Calculations on O2(ads) → 2 O(ads) on Ir(211) covered with 1.8 CH2CHCH2 nm⁻² (1.09 nm² surface supercell) with rev-vdW-DF2 (remark: not checked against measurements) yield a reaction energy (each species adsorbed separately) of -2.45 eV.
Calculations on the surface reaction BH2OC(CF3)(CHC(CF3)(O))(ads) → hfac(ads) + BH2(ads) on Rh(100) (hfac: hexafluoroacetylacetonate) with r2SCAN+rVV10//rev-vdW-DF2 (remark: not checked against measurements; a lower, chelated state may have been missed) yield a reaction energy (each species adsorbed separately) of -0.77 eV.